When cubic TiFeIr2 in Fm-3m is calculated with r2SCAN meta-GGA, the maximum local moment m_max is 3.35 μB, the magnetisation μ0M is 0.88 T and the Fermi-level spin polarization magnitude is 58 %.

We ran r2SCAN meta-GGA on orthorhombic Ca2MoCu in Immm (remark: the magnetic order is undecided) and found that its maximum local moment m_max is 0.09 μB, its magnetisation μ0M is 0.00 T and its Fermi-level spin polarization magnitude is 1 %.

We ran r2SCAN meta-GGA on rhombohedral Fe2Be13B in R-3m (remark: the magnetic order is undecided) and found that its maximum local moment m_max is 2.16 μB, its magnetisation μ0M is 0.17 T, its Fermi-level spin polarization magnitude is 0.00 % and its E(lowest non-FM order) − E(FM) is -0.1 meV per magnetic atom.

We ran r2SCAN meta-GGA on triclinic Ca3MoO5 in P-1 (remark: the magnetic order is undecided) and found that its maximum local moment m_max is 1.09 μB, its magnetisation μ0M is 0.20 T and its E(lowest non-FM order) − E(FM) is 0.0 meV per magnetic atom.

We ran DFT (PBEsol) on tetragonal BaCoZnAs2 in I-4m2 (remark: the magnetic order is undecided) and found that its maximum local moment m_max is 0.56 μB, its magnetisation μ0M is 0.00 T, its Fermi-level spin polarization magnitude is 0.00 % and its E(lowest non-FM order) − E(FM) is -3 meV per magnetic atom.

When GaNbWS5 in P1 is calculated with r2SCAN+rVV10, the maximum local moment m_max is 1.06 μB, the magnetisation μ0M is 0.00 T and the E(lowest non-FM order) − E(FM) is -1 meV per magnetic atom.

When monoclinic Cr2SnTe5 in C2/m is calculated with r2SCAN+rVV10, the maximum local moment m_max is 3.37 μB, the magnetisation μ0M is 0.00 T, the Fermi-level spin polarization magnitude is 0.00 % and the E(lowest non-FM order) − E(FM) is -7 meV per magnetic atom.

We ran r2SCAN+rVV10 on monoclinic V3Sb2 in P2_1/m and found that its maximum local moment m_max is 1.90 μB, its magnetisation μ0M is 0.00 T and its Fermi-level spin polarization magnitude is 0.00 %.

When monoclinic CaMn2GeN4 in Pm is calculated with r2SCAN meta-GGA, the maximum local moment m_max is 3.59 μB, the magnetisation μ0M is 0.00 T and the E(lowest non-FM order) − E(FM) is -174 meV per magnetic atom.

When orthorhombic Fe3IrCd in Pmma is calculated with r2SCAN meta-GGA (remark: the magnetic order is undecided), the maximum local moment m_max is 3.01 μB, the magnetisation μ0M is 1.51 T, the Fermi-level spin polarization magnitude is 45 % and the E(lowest non-FM order) − E(FM) is 1 meV per magnetic atom.

We ran r2SCAN meta-GGA on WFe3Co8Ga4 in P4/mmm and found that its maximum local moment m_max is 3.05 μB, its magnetisation μ0M is 1.11 T, its Fermi-level spin polarization magnitude is 76 % and its E(lowest non-FM order) − E(FM) is 63 meV per magnetic atom.

When orthorhombic LiTi2O4 in Imma is calculated with r2SCAN+U, the maximum local moment m_max is 0.56 μB, the magnetisation μ0M is 0.00 T and the E(lowest non-FM order) − E(FM) is -9 meV per magnetic atom.